Calculated properties

hydroxylated monoclinic ZrO2(-111), with 4.5 bridging OH per nm², bis(acetylacetonato)dicarbonylruthenium adsorbed, 1.33 nm² cell | r2SCAN+rVV10 (remark: crowded by its periodic images; includes a rearrangement of the surface; the adsorbed molecule has a nearly broken bond) | adsorption-induced dipole moment per cell, positive if its positive end points away from the surface 0.47 e Å | ZPVE contribution to the adsorption energy 0.05 eV | adsorption entropy from harmonic vibrational frequencies at 250 °C and 1 bar -260 J/(mol K)
4H-SiC(0001) with 1 ML of H (one atop each surface Si), methoxo(methyl)bis(methylcyclopentadienyl)hafnium adsorbed, 0.98 nm² cell | r2SCAN+rVV10 (remark: on the hexagonally stacked one of this polytype's two terraces) | adsorption-induced dipole moment per cell, positive if its positive end points away from the surface -0.22 e Å | ZPVE contribution to the adsorption energy 0.00 eV | adsorption entropy from harmonic vibrational frequencies at 250 °C and 1 bar -194 J/(mol K)
Si(100)-(2×1), with one H on each dimer atom, carrying the product of Si-H* + Ru(dmpd)2 → Si-Ru(dmpd)* + Hdmpd (with further changes of bonds), H2 adsorbed, 1.18 nm² cell | r2SCAN+rVV10 (remark: includes a rearrangement of the surface; the precursor's own reaction is doubtful) | adsorption-induced dipole moment per cell, positive if its positive end points away from the surface -0.13 e Å | ZPVE contribution to the adsorption energy 0.17 eV | adsorption entropy from harmonic vibrational frequencies at 250 °C and 1 bar -125 J/(mol K)
α-cristobalite SiO2(101) surface with a single-silanol density of 4.9 nm⁻², tetrakis(ethylmethylamido)hafnium adsorbed, 1.63 nm² cell | r2SCAN+rVV10 | adsorption-induced dipole moment per cell, positive if its positive end points away from the surface 0.82 e Å | ZPVE contribution to the adsorption energy 0.05 eV | adsorption entropy from harmonic vibrational frequencies at 250 °C and 1 bar -235 J/(mol K)
Ru(0001)-(1×1)-H with H in fcc sites, MoF6 adsorbed, 1.01 nm² cell | r2SCAN+rVV10 (remark: a structure isn't fully relaxed) | adsorption-induced dipole moment per cell, positive if its positive end points away from the surface -0.61 e Å | adsorption-induced work function change 1.10 eV | ZPVE contribution to the adsorption energy -0.01 eV | adsorption entropy from harmonic vibrational frequencies at 250 °C and 1 bar -135 J/(mol K)
bare WC(0001), ending in W, tricarbonyl(trimethylenemethane)ruthenium adsorbed, 0.88 nm² cell | r2SCAN+rVV10 (remark: the adsorbed molecule has a nearly broken bond) | adsorption-induced dipole moment per cell, positive if its positive end points away from the surface 0.30 e Å | adsorption-induced work function change -0.63 eV | ZPVE contribution to the adsorption energy -0.20 eV | adsorption entropy from harmonic vibrational frequencies at 250 °C and 1 bar -239 J/(mol K)
Ta (110), bare, MoF6 adsorbed, 1.23 nm² cell | r2SCAN+rVV10 (remark: the adsorbed molecule has a nearly broken bond) | adsorption-induced dipole moment per cell, positive if its positive end points away from the surface -0.39 e Å | adsorption-induced work function change 0.58 eV | ZPVE contribution to the adsorption energy -0.04 eV | adsorption entropy from harmonic vibrational frequencies at 250 °C and 1 bar -144 J/(mol K)
amorphous WO3 with 4.1 × 10¹⁴ OH/cm² (model of W native oxide), H2 adsorbed on a full inhibitor layer of acetic acid (bound by AcOH + OH* → C2H3O2* + H2O; 3.4 per nm²), 1.46 nm² cell | r2SCAN+rVV10 (remark: one patch of a glass that a learned potential made; the reference surface relaxed to a lower form) | adsorption-induced dipole moment per cell, positive if its positive end points away from the surface 0.00 e Å | ZPVE contribution to the adsorption energy 0.05 eV | adsorption entropy from harmonic vibrational frequencies at 250 °C and 1 bar -71 J/(mol K)
(-111) facet of monoclinic HfO2 bearing 2.3 terminal and 6.9 bridging chlorine atoms per square nanometer, tetrakis(tert-butoxo)hafnium adsorbed, 1.31 nm² cell | r2SCAN+rVV10 (remark: includes the strain of a crowded layer) | adsorption-induced dipole moment per cell, positive if its positive end points away from the surface 0.06 e Å | ZPVE contribution to the adsorption energy 0.03 eV | adsorption entropy from harmonic vibrational frequencies at 250 °C and 1 bar -218 J/(mol K)
a-MoO3 with 4.1 OH/nm² (Mo native oxide model), H2O adsorbed on a full inhibitor layer of pyridine (bound by pyridine → C5H4N* + H*; 2.0 per nm²), 1.46 nm² cell | r2SCAN+rVV10 (remark: a structure isn't fully relaxed; its electronic state is in doubt; one patch of a glass that a learned potential made) | adsorption-induced dipole moment per cell, positive if its positive end points away from the surface 0.19 e Å | ZPVE contribution to the adsorption energy 0.11 eV | adsorption entropy from harmonic vibrational frequencies at 250 °C and 1 bar -139 J/(mol K)
bare Co(0001), H2 adsorbed on a full inhibitor layer of acetic acid (bound by AcOH → C2H3O2* + ½ H2; 6.8 per nm²), 1.47 nm² cell | r2SCAN+rVV10 (remark: includes a rearrangement of the surface) | adsorption-induced dipole moment per cell, positive if its positive end points away from the surface -0.03 e Å | adsorption-induced work function change 0.03 eV | ZPVE contribution to the adsorption energy 0.16 eV | adsorption entropy from harmonic vibrational frequencies at 250 °C and 1 bar -121 J/(mol K)
Pt (111), bare, (cyclopentadienyl)tris(dimethylamido)hafnium adsorbed, 1.07 nm² cell | r2SCAN+rVV10 (remark: its electronic state is in doubt) | adsorption-induced dipole moment per cell, positive if its positive end points away from the surface 1.45 e Å | adsorption-induced work function change -2.46 eV | ZPVE contribution to the adsorption energy 0.10 eV | adsorption entropy from harmonic vibrational frequencies at 250 °C and 1 bar -297 J/(mol K)
a-InGaZnO4 slab with 6.9 surface OH per nm², tetrakis(ethylmethylamido)hafnium adsorbed, 2.33 nm² cell | r2SCAN+rVV10 (remark: includes a rearrangement of the surface; one patch of a glass that a learned potential made; the adsorbed molecule has a nearly broken bond; the slab has a lower form) | adsorption-induced dipole moment per cell, positive if its positive end points away from the surface 0.19 e Å | ZPVE contribution to the adsorption energy 0.12 eV | adsorption entropy from harmonic vibrational frequencies at 250 °C and 1 bar -278 J/(mol K)
bare cubic TaN(100), distorted, pentakis(dimethylamido)tantalum adsorbed, 1.54 nm² cell | r2SCAN+rVV10 (remark: the adsorbed molecule has a nearly broken bond; the ideal slab's distortion is peculiar to this cell) | adsorption-induced dipole moment per cell, positive if its positive end points away from the surface 0.55 e Å | adsorption-induced work function change -0.70 eV | ZPVE contribution to the adsorption energy 0.09 eV | adsorption entropy from harmonic vibrational frequencies at 250 °C and 1 bar -276 J/(mol K)
Ge(100)-(2×1), with one H on each dimer atom, SiCl4 adsorbed, 1.28 nm² cell | r2SCAN+rVV10 | adsorption-induced dipole moment per cell, positive if its positive end points away from the surface 0.02 e Å | ZPVE contribution to the adsorption energy 0.01 eV | adsorption entropy from harmonic vibrational frequencies at 250 °C and 1 bar -146 J/(mol K)
Cu2O(100) with 5.6 bridging OH per nm² (a model of copper's native oxide), carrying the product of Ru(cymene)(chd) → C16H21Ru* + H* (by C-H scission, and then H2O leaves to the gas, taking the surface's OH with it), H2 adsorbed, 1.43 nm² cell | r2SCAN+rVV10 (remark: the precursor's own reaction is doubtful) | adsorption-induced dipole moment per cell, positive if its positive end points away from the surface 0.01 e Å | ZPVE contribution to the adsorption energy 0.07 eV | adsorption entropy from harmonic vibrational frequencies at 250 °C and 1 bar -87 J/(mol K)